Calculated properties

LuFe₂Si₂(100) surface (I4/mmm), 5.8 Å film by HSE12s (remark: doubtful: it includes the strain energy of another functional's geometry) => specific surface energy 0.0 J/m^2
Y₂Ni₂Cu₃(100) surface (C2/m), 8.8 Å film by HSE (remark: doubtful: it includes the strain energy of another functional's geometry) => specific surface energy 1.1 J/m^2
TiSiC₂(112̄0) surface (P3m1), 4.9 Å film by WC (remark: doubtful: it includes the strain energy of another functional's geometry) => specific surface energy 2.3 J/m^2
PdRhSe₃(101̄0) surface (R3̄), 5.5 Å film by r²SCAN => specific surface energy 0.8 J/m^2
LaYNi₄Sn₂(112̄0) surface (P6̄m2), 6.5 Å film by vdW-DF (remark: doubtful: it includes the strain energy of another functional's geometry) => specific surface energy 1.3 J/m^2
YScCu₂O₄(112̄0) surface (P3̄m1), 6.7 Å film by optPBE-vdW (remark: doubtful: it includes the strain energy of another functional's geometry) => specific surface energy 1.0 J/m^2
BaSiTe₃(001) surface (P1̄), 7.9 Å film by HSE12 (remark: doubtful: it includes the strain energy of another functional's geometry) => specific surface energy 0.2 J/m^2
Co2GaGe (Fm-3m), (110) surface, 6.1 Å film by SevenNet-0 (machine-learned potential) => specific surface energy 1.0 J/m^2
AuAgSb(110) surface (F4̄3m), 13.6 Å film by HSEsol (remark: doubtful: it includes the strain energy of another functional's geometry) => specific surface energy 0.6 J/m^2
MnPtCuAl (F-43m), (110) surface, 4.2 Å film by r²SCAN => specific surface energy 1.5 J/m^2
Rh₂Pd₁₃(010) surface (P1̄), 11.6 Å film by r²SCAN (remark: doubtful) => specific surface energy 1.9 J/m^2
Al₅P₃As₂(100) surface (C2), 13.2 Å film by HISS (remark: doubtful: it includes the strain energy of another functional's geometry) => specific surface energy 1.7 J/m^2